Formula	System	Theory	Remark	Result
isolated neutral Mo–Ru diatomic system	lowest state found, impact parameter b = 0, vs. E_cm	scalar-relativistic MP2	not checked against measurements; less sure, as one determinant describes the pair poorly; far from CCSD(T), as second order isn't enough	r_min(E = 1 eV) 1.563 Å; r_min(E = 3 eV) 1.529 Å; r_min(E = 10 eV) 1.446 Å; r_min(E = 30 eV) 1.312 Å
free pair of neutral copper atoms	lowest state found, impact parameter b = 0, vs. E_cm	scalar-relativistic CCSD(T)	not checked against measurements; less sure, as one determinant describes the pair poorly	r_min(E = 30 eV) 1.219 Å
isolated neutral Na–Re diatomic system	lowest state found, impact parameter b = 0, vs. E_cm	scalar-relativistic CCSD(T)	not checked against measurements	r_min(E = 300 eV) 0.745 Å; r_min(E = 1000 eV) 0.529 Å; r_min(E = 3000 eV) 0.364 Å
isolated neutral Sc–Tl diatomic system	lowest state found, impact parameter b = 0, vs. E_cm	scalar-relativistic r²SCAN	not checked against measurements; lacks spin-orbit coupling, which matters here	r_min(E = 1 eV) 2.171 Å; r_min(E = 3 eV) 2.012 Å; r_min(E = 10 eV) 1.745 Å; r_min(E = 30 eV) 1.460 Å; r_min(E = 100 eV) 1.147 Å
isolated neutral As–Kr diatomic system	lowest state found, impact parameter b = 0, vs. E_cm	scalar-relativistic r²SCAN	not checked against measurements	r_min(E = 1000 eV) 0.613 Å; r_min(E = 3000 eV) 0.4272 Å
isolated neutral Na–Ga diatomic system	lowest state found, impact parameter b = 0, vs. E_cm	scalar-relativistic ωB97M-V	not checked against measurements	r_min(E = 1000 eV) 0.4382 Å; r_min(E = 3000 eV) 0.2887 Å
isolated neutral Na–Ni diatomic system	lowest state found, impact parameter b = 0, vs. E_cm	scalar-relativistic CCSD(T)	not checked against measurements; less sure, as one determinant describes the pair poorly	r_min(E = 30 eV) 1.090 Å
isolated neutral H–Ca diatomic system	lowest state found, impact parameter b = 0, vs. E_cm	scalar-relativistic r²SCAN	not checked against measurements	r_min(E = 1 eV) 1.288 Å; r_min(E = 3 eV) 1.164 Å; r_min(E = 10 eV) 0.925 Å; r_min(E = 30 eV) 0.671 Å; r_min(E = 100 eV) 0.4431 Å; r_min(E = 300 eV) 0.272 Å
isolated neutral Ga–Nb diatomic system	lowest state found, impact parameter b = 0, vs. E_cm	scalar-relativistic r²SCAN	not checked against measurements	r_min(E = 1000 eV) 0.612 Å; r_min(E = 3000 eV) 0.4341 Å
isolated neutral S–Ta diatomic system	lowest state found, impact parameter b = 0, vs. E_cm	scalar-relativistic PBE0	not checked against measurements	r_min(E = 1000 eV) 0.577 Å; r_min(E = 3000 eV) 0.4082 Å
isolated neutral V–Cr diatomic system	lowest state found, impact parameter b = 0, vs. E_cm	scalar-relativistic Hartree-Fock	not checked against measurements	r_min(E = 10 eV) 1.464 Å; r_min(E = 30 eV) 1.153 Å; r_min(E = 100 eV) 0.888 Å; r_min(E = 300 eV) 0.691 Å; r_min(E = 1000 eV) 0.505 Å; r_min(E = 3000 eV) 0.338 Å
isolated neutral Kr–Ir diatomic system	lowest state found, impact parameter b = 0, vs. E_cm	scalar-relativistic MP2	not checked against measurements	r_min(E = 300 eV) 0.941 Å; r_min(E = 1000 eV) 0.696 Å; r_min(E = 3000 eV) 0.512 Å